Simulation summary

Mg4Pd6SbAs [C2/m] was studied in SOGGA11, where its electronic density of states near the Fermi level (within about 0.4 eV) equals 0.368 states/eV per atom and its mixing energy relative to Mg2Pd3Sb and Mg2Pd3As in the P-3m1 structure equals 0.071 meV atom⁻¹.
ScCo2Hf [Fm-3m] was studied in v2-sregTM, where its electronic density of states near the Fermi level (within about 0.2 eV) equals 0.396 states/eV per atom, its average Fermi velocity equals 5.680 10⁵ m/s, its spin polarization around the Fermi energy equals 60.47 % and its maximum site-projected spin moment equals 0.924 μB.
Within DFT (PBEsol), MgLaCd2 [R-3m] (on the lattice of MgLaAg2) is found to have a ρλ figure of merit for c-axis transport of 11.97 10⁻¹⁶ Ω m².
Within r2SCAN+D4, AgAuZnCl4 [I-4] is found to have a one-third of the trace of the high-frequency dielectric tensor of 3.719 and an isotropically averaged refractive index n(λ → ∞) of 1.928.
Cs2CdHgSb2 [P-6m2] was studied in DFT (PBEsol), where its E_f equals -0.39 eV/atom.
Sn2SSeTe2 [P3m1] was studied in rVV10 (remark: doubtful: it relaxed to a cell whose proportions differ from the given one's by over 8%), where its V/N equals 28.6 Å^3/atom.
Within DFT (PBEsol), MoNi2Al3 [P4/mmm] is found to have a softest optical mode frequency at q = 0 (negative if unstable) of 112.7 1/cm.
Cu3Au-type MnNi3 (uniaxially strained by +1% along [110]) was studied in DFT (r2SCAN), where its electronic density of states near the Fermi level (within about 0.2 eV) equals 0.484 states/eV per atom, its average Fermi velocity equals 4.659 10⁵ m/s, its spin polarization around the Fermi energy equals -26.02 %, its maximum site-projected spin moment equals 3.628 μB, its total energy per atom referenced to zero strain equals 0.944 meV atom⁻¹ and its uniaxial stress (tension positive) equals 2.604 GPa. When unstrained MnNi3 (Cu3Au type, ordered, Pm-3m) is measured, the ordered moment is 3.18 μB (for Mn, 298 K, neutron diffraction).
Within DFT (r2SCAN), ZrGe2O6 [P-31m] is found to have a static dielectric constant ε0 of 20.5.
Ir3Rh [Pm-3m] was studied in DFT (LDA), where its V/N equals 13.7 Å^3/atom.
Within MACE-MPA-0 (machine-learned potential), Ag2CdGeSeTe3 [Cm] (uniaxially strained by +1% along [100]) is found to have a softest optical mode frequency at q = 0 (negative if unstable) of 31.70 1/cm.
ZrSi3C4 [R3m] was studied in DFT (PBEsol), where its calculated min. direct gap equals 1.055 eV.
Nb2Si [I4/mcm] was studied in SevenNet-l3i5 (machine-learned potential), where its E_f equals -0.58 eV/atom.
Within AM05, Ti2TaMo3 [Pm] is found to have an electronic density of states near the Fermi level (within about 0.4 eV) of 0.918 states/eV per atom.
SbB3P2As2 [P3m1] was studied in DFT (r2SCAN), where its E_f equals -0.13 eV/atom.
Within DFT (PBEsol), ordered Rb0.5Na0.5Br [R-3m] is found to have a K0 of 17 GPa.
Within PBEsol+DMFT, LaIr3Rh2 [P6/mmm] is found to have a calculated bandgap energy of 0.00 eV.
TiNbMoPt [F-43m] was studied in hybrid DFT (HSE06), where its electronic density of states near the Fermi level (within about 0.2 eV) equals 0.736 states/eV per atom, its average Fermi velocity equals 3.927 10⁵ m/s, its Voigt–Reuss–Hill shear modulus equals 90.94 GPa, its VRH-averaged elastic modulus E equals 240.7 GPa, its elastic stiffness c11 equals 361.4 GPa and its elastic stiffness c12 equals 159.7 GPa.
Within DD-RSH-CAM, calcium indate (CaIn2O4) [Fd-3m] (ε_biax = -3.6% in the (001) plane) is found to have a calculated min. direct gap of 4.989 eV. In the lab, unstrained CaIn2O4 (Pnma) shows a band gap of 3.2 eV (powder, approximate, RuO2-loaded photocatalyst).
ScInPbBr6 [P312] was studied in DFT (LDA) (remark: without LO-TO splitting), where its ω_max(Γ) equals 232 1/cm.
Ru3Zn [P-6m2] (-1% biaxial strain in the (10-10) plane) was studied in HISS, where its calculated bandgap energy equals 0.00 eV.
Within PET-OMAD-S (machine-learned potential), Ge3SeTe2 [Immm] is found to have a Voigt–Reuss–Hill shear modulus of 31.10 GPa, a VRH-averaged elastic modulus E of 79.02 GPa, a Poisson's ratio (Voigt–Reuss–Hill average) of 0.271, a polycrystalline longitudinal sound velocity of 3.966 km s⁻¹, an aggregate shear-wave velocity VS of 2.224 km s⁻¹ and a ΘD (elastic) of 254.4 K.
Within r2SCAN+D4, Ag2P2O7 [C2/m] (sheared by +3.38% between the [001] and [010] axes) (remark: doubtful: the gap is so narrow that the bands may be crossed or inverted) is found to have a calculated min. direct gap of 0.211 eV.
Within optPBE-vdW, Ba2LuPO6 [Fm-3m] (ε_biax = +1.6% in the (001) plane) is found to have a softest optical mode frequency at q = 0 (negative if unstable) of 128.4 1/cm.
Within PET-OMAD-S (machine-learned potential), In3GaSb4 [I-42m] is found to have a Voigt–Reuss–Hill shear modulus of 20.94 GPa, a VRH-averaged elastic modulus E of 54.01 GPa, an elastic stiffness c11 of 60.69 GPa, an elastic stiffness c12 of 33.78 GPa, an elastic stiffness c13 of 33.60 GPa and an elastic stiffness c33 of 62.10 GPa.
Within DFT (PBEsol), Mn4Ni4BiSb3 [P-43m] is found to have a D_calc of 8.503 g/cc, an average distance from each atom to its closest neighbor of 2.520 Å, an a of 5.857 Å and an avg. NN distance at the Ni site (8 neighbors) of 2.536 Å.
La2ZnGa [P4/mmm] was studied in DFT (r2SCAN), where its bulk resistivity × MFP, basal plane equals 23.87 10⁻¹⁶ Ω m² and its ρλ figure of merit for c-axis transport equals 16.09 10⁻¹⁶ Ω m².
TaInF6 [Fm-3m] was studied in r2SCAN+SOC, where its effective mass of electrons equals 3.90 m_e.
Within PBEsol+D3(BJ), KSbO2 [C2/c] is found to have a one-third of the trace of the high-frequency dielectric tensor of 3.802 and an isotropically averaged refractive index n(λ → ∞) of 1.950.
Sc3Co2PdAg3Zn3 [Imm2] was studied in PET-OMat-S (machine-learned potential), where its K0 equals 90 GPa.
Within HSE06+D3(BJ), Hf2TiSe6 [P-3m1] (with the lattice vectors of Hf2TiS6) (remark: without LO-TO splitting) is found to have an ω_max(Γ) of 345 1/cm.
Within PBEsol+DMFT, MgVCl6 [R-3] (with the lattice vectors of MgCrCl6) is found to have a max. long-lived d moment (PM state) of 1.057 μB and an instantaneous d-shell moment (maximum over sites) of 1.692 μB.